Computed values

## an O dangling bond (backed by one Si) near the interface of SiO2 on Si(111) (model 2), 0.7 Å into the amorphous SiO2 from interface 2
HSE06 results
remark: one site in one model; this method missed its lab check
isotropic hyperfine coupling constant A_iso of the 17O nucleus with the most spin density, charge state 0: -17.0 MHz

## Ga vacancy with added 3 H near the interface of amorphous Al2O3 on amorphous InGa3Zn2O8, a-InGa3Zn2O8 side of interface 1, d = 2.2 Å
HSE06 results
remark: one site in one model; this method missed its lab check
isotropic hyperfine coupling constant A_iso of the 17O nucleus with the most spin density, charge state +3: -52.5 MHz

## O interstitial near the amorphous HfO2/amorphous In3GaZn2O8 interface, 1.8 Å into the amorphous In3GaZn2O8 from interface 1, bonded to 1 Hf + 1 O at charge +2, bonded to 1 Hf + 2 Zn at charge -2
HSE06 results
remark: one site in one model; its depth differs with its charge; this method missed its lab check
isotropic hyperfine coupling constant A_iso of the 17O nucleus with the most spin density, charge state -1: -48.8 MHz

## an O dangling bond (backed by one Al) near the interface of amorphous Al2O3 on monolayer WSe2, 1.2 Å into the amorphous Al2O3 from interface 2
HSE06+D3(BJ) results
remark: one site in one model; this method missed its lab check
isotropic hyperfine coupling constant A_iso of the 17O nucleus with the most spin density, charge state 0: -47.1 MHz

## Ga vacancy with added 3 H near the interface of amorphous Al2O3 on amorphous InGaZnO4, a-InGaZnO4 side of interface 1, d = 0.4 Å
HSE06 results
remark: one site in one model; this method missed its lab check
isotropic hyperfine coupling constant A_iso of the 17O nucleus with the most spin density, charge state +3: -51.0 MHz

## non-bridging O bonded to one Hf near the a-HfO2/1L WSe2 interface, a-HfO2 side of interface 1, d = 1.3 Å
HSE06+D3(BJ) results
remark: one site in one model; this method missed its lab check
isotropic hyperfine coupling constant A_iso of the 17O nucleus with the most spin density, charge state 0: -32.6 MHz

## non-bridging O bonded to one Si near the a-SiO2/1L MoS2 interface, a-SiO2 side of interface 1, d = 0.5 Å
HSE06+D3(BJ) results
remark: one site in one model; this method missed its lab check
isotropic hyperfine coupling constant A_iso of the 17O nucleus with the most spin density, charge state 0: -151.4 MHz

## a Ga vacancy with added H near the interface of amorphous HfO2 on amorphous InGa3Zn2O8, 3.0 Å into the amorphous InGa3Zn2O8 from interface 1
HSE06 results
remark: one site in one model; the passivant doesn't stay bonded at the defect; its depth differs with its charge; this method missed its lab check
isotropic hyperfine coupling constant A_iso of the 17O nucleus with the most spin density, charge state +1: -49.1 MHz